Simulation summary

Calculations on an O atom (neighbours Zn at 1.98 Å (which has 4 O), Zn at 2.03 Å (4 O), In at 2.15 Å (5 O), In at 2.28 Å (4 O); 2.82 Å from the defect) at an O vacancy (charge 0; the missing O was bonded to 2 In and 2 Zn; nearest metals In at 2.1 Å, Zn at 2.1 Å, Zn at 2.6 Å, In at 3.2 Å and In at 3.5 Å) in amorphous In-Ga-Zn-O (In:Ga:Zn = 4:2:3) (1 eV broadening, energy scale calibrated to ZnO's measured peak) with r2SCAN with a full core hole (remark: not checked against measurements; a learned potential made the glass; it may ionize in a larger cell; includes a lasting rearrangement of the glass) yield a maximum cross-section σ_max of the 1st of 3 O K-edge absorption peaks of 0.86 Mb, a cross section at the 2nd of 3 maxima in the O K-edge NEXAFS of 0.97 Mb and an O K-edge NEXAFS cross section at the 3rd of 3 maxima of 0.76 Mb.

With r2SCAN with a full core hole, we obtain for an O atom (of a hydroxyl; neighbours Zn at 1.99 Å (which has 4 O), Zn at 2.04 Å (5 O), Zn at 2.14 Å (5 O); H at 0.984 Å; 0.98 Å from the defect) at interstitial H (charge +1; as a hydroxyl; nearest metals Zn at 2.3 Å, Zn at 2.4 Å, Zn at 2.4 Å, Zn at 2.6 Å and Zn at 2.7 Å) in amorphous In-Ga-Zn-O (In:Ga:Zn = 1:1:4) (1 eV broadening, energy scale calibrated to ZnO's measured peak) (remark: not checked against measurements; a learned potential made the glass; includes a lasting rearrangement of the glass) a maximum cross-section σ_max of the 1st of 2 O K-edge absorption peaks of 1.39 Mb and a cross section at the 2nd of 2 maxima in the O K-edge NEXAFS of 1.39 Mb.

With LAK with a full core hole on r2SCAN geometries, we obtain for an O atom (neighbours Ga at 1.84 Å (which has 4 O), In at 2.10 Å (5 O), In at 2.17 Å (5 O)) in amorphous In-Ga-Zn-O (In:Ga:Zn = 2:1:1) (defect-free, quenched sample 1, 1 eV broadening, energy scale calibrated to ZnO's measured peak) (remark: not checked against measurements; a learned potential made the glass) a maximum cross-section σ_max of the 1st of 2 O K-edge absorption peaks of 1.09 Mb and a cross section at the 2nd of 2 maxima in the O K-edge NEXAFS of 0.65 Mb.

With r2SCAN with a full core hole, we obtain for an O atom (neighbours Ga at 1.83 Å (which has 4 O), Ga at 1.96 Å (5 O), Zn at 2.00 Å (4 O)) in amorphous In-Ga-Zn-O (In:Ga:Zn = 1:1:2) (defect-free, quenched sample 1, 1 eV broadening, energy scale calibrated to ZnO's measured peak) (remark: not checked against measurements; a learned potential made the glass) a maximum cross-section σ_max of the 1st of 3 O K-edge absorption peaks of 1.18 Mb, a cross section at the 2nd of 3 maxima in the O K-edge NEXAFS of 0.68 Mb and an O K-edge NEXAFS cross section at the 3rd of 3 maxima of 0.52 Mb.

With LAK with a full core hole on r2SCAN geometries, we obtain for an O atom (neighbours Zn at 1.91 Å (which has 4 O), Zn at 1.98 Å (4 O), In at 2.10 Å (4 O); 1.74 Å from the defect) at an O vacancy (charge +2; the missing O was bonded to 2 In and 2 Zn; nearest metals In at 2.2 Å, Zn at 2.2 Å, Zn at 2.2 Å, In at 2.3 Å and Zn at 3.6 Å) in amorphous In-Ga-Zn oxide (In:Ga:Zn = 5:1:6) (1 eV broadening, energy scale calibrated to ZnO's measured peak) (remark: not checked against measurements; a learned potential made the glass; includes a lasting rearrangement of the glass) a maximum cross-section σ_max of the 1st of 4 O K-edge absorption peaks of 0.98 Mb, a cross section at the 2nd of 4 maxima in the O K-edge NEXAFS of 0.51 Mb, an O K-edge NEXAFS cross section at the 3rd of 4 maxima of 0.47 Mb and an O K-edge XAS intensity at the top of peak 4 of 4 (as a cross section) of 0.49 Mb.

With LAK with a full core hole on r2SCAN geometries, we obtain for an O atom (neighbours In at 2.07 Å (which has 6 O), In at 2.10 Å (5 O), In at 2.12 Å (5 O); 2.43 Å from the defect) at an O vacancy (charge +2; the missing O was bonded to 2 In, 1 Ga and 1 Zn; nearest metals Zn at 2.2 Å, In at 2.5 Å, In at 2.6 Å, Ga at 3.0 Å and Ga at 3.3 Å) in amorphous InGaZnO4 of low density (5.53 g/cm³) (1 eV broadening, energy scale calibrated to ZnO's measured peak) (remark: not checked against measurements; a learned potential made the glass; includes a lasting rearrangement of the glass) a maximum cross-section σ_max of the 1st of 2 O K-edge absorption peaks of 0.73 Mb and a cross section at the 2nd of 2 maxima in the O K-edge NEXAFS of 0.84 Mb.

With r2SCAN with a full core hole, we obtain for an O atom (neighbours Ga at 1.85 Å (which has 4 O), Ga at 1.97 Å (5 O), Ga at 2.13 Å (6 O)) in amorphous Ga2O3 (defect-free, quenched sample 3, 1 eV broadening, energy scale calibrated to ZnO's measured peak) (remark: not checked against measurements; a learned potential made the glass) a maximum cross-section σ_max of the 1st of 2 O K-edge absorption peaks of 1.54 Mb and a cross section at the 2nd of 2 maxima in the O K-edge NEXAFS of 0.87 Mb.

With r2SCAN with half a core hole, we obtain for the mean spectrum of 8 random O atoms in amorphous In-Ga-Zn oxide (In:Ga:Zn = 2:2:1) (defect-free, quenched sample 4, 1 eV broadening, energy scale calibrated to ZnO's measured peak) (remark: not checked against measurements; a learned potential made the glass) a maximum cross-section σ_max of the 1st of 3 O K-edge absorption peaks of 0.95 Mb, a cross section at the 2nd of 3 maxima in the O K-edge NEXAFS of 0.90 Mb and an O K-edge NEXAFS cross section at the 3rd of 3 maxima of 0.83 Mb.

Calculations on an O atom (neighbours Zn at 1.92 Å (which has 4 O), Ga at 1.95 Å (5 O), In at 2.19 Å (5 O), In at 2.22 Å (6 O)) in amorphous In-Ga-Zn oxide (In:Ga:Zn = 1:2:1) (defect-free, quenched sample 3, 1 eV broadening, energy scale calibrated to ZnO's measured peak) with r2SCAN with half a core hole (remark: not checked against measurements; a learned potential made the glass) yield a maximum cross-section σ_max of the 1st of 3 O K-edge absorption peaks of 1.04 Mb, a cross section at the 2nd of 3 maxima in the O K-edge NEXAFS of 0.57 Mb and an O K-edge NEXAFS cross section at the 3rd of 3 maxima of 1.13 Mb.

With r2SCAN with a full core hole, we obtain for an O atom (neighbours Ga at 1.84 Å (which has 4 O), Zn at 1.94 Å (5 O), In at 2.33 Å (5 O), In at 2.36 Å (6 O)) in amorphous In-Ga-Zn-O (In:Ga:Zn = 3:1:2) (defect-free, quenched sample 2, 1 eV broadening, energy scale calibrated to ZnO's measured peak) (remark: not checked against measurements; a learned potential made the glass) a maximum cross-section σ_max of the 1st of 4 O K-edge absorption peaks of 0.92 Mb, a cross section at the 2nd of 4 maxima in the O K-edge NEXAFS of 0.96 Mb, an O K-edge NEXAFS cross section at the 3rd of 4 maxima of 0.91 Mb and an O K-edge XAS intensity at the top of peak 4 of 4 (as a cross section) of 0.38 Mb.

With r2SCAN with a full core hole, we obtain for an O atom (neighbours Zn at 1.95 Å (which has 4 O), Zn at 1.96 Å (4 O), Zn at 2.05 Å (4 O), In at 2.23 Å (6 O); 2.9 Å from the defect) at an O vacancy (charge +2; the missing O was bonded to 2 In and 2 Zn; nearest metals In at 2.0 Å, Zn at 2.3 Å, Zn at 2.3 Å, In at 3.0 Å and Zn at 3.4 Å) in amorphous In-Ga-Zn-O (In:Ga:Zn = 3:1:1) (1 eV broadening, energy scale calibrated to ZnO's measured peak) (remark: not checked against measurements; a learned potential made the glass; includes a lasting rearrangement of the glass) a maximum cross-section σ_max of the 1st of 4 O K-edge absorption peaks of 1.36 Mb, a cross section at the 2nd of 4 maxima in the O K-edge NEXAFS of 0.78 Mb, an O K-edge NEXAFS cross section at the 3rd of 4 maxima of 0.41 Mb and an O K-edge XAS intensity at the top of peak 4 of 4 (as a cross section) of 0.49 Mb.

With r2SCAN with half a core hole, we obtain for an O atom (neighbours Zn at 1.94 Å (which has 4 O), Zn at 2.05 Å (4 O), In at 2.15 Å (6 O), In at 2.21 Å (5 O)) in amorphous In-Ga-Zn-O (In:Ga:Zn = 2:1:2) (defect-free, quenched sample 4, 1 eV broadening, energy scale calibrated to ZnO's measured peak) (remark: not checked against measurements; a learned potential made the glass) a height of the only peak in the O K-edge absorption cross-section of 1.23 Mb.